{"compound": "regular Si-N bond near the interface of nitrided SiO2 on Si(001)", "system": "1.5 Å into the amorphous SiO2 from interface 1, total charge 0, reaction: Si-N + H2O → Si-OH + H-N", "method": "HISS", "remark": "one path at one site in one model; not checked against measurements", "forward barrier [eV]": 1.35, "reverse barrier [eV]": 1.16, "reaction energy (final less initial state) [eV]": 0.19}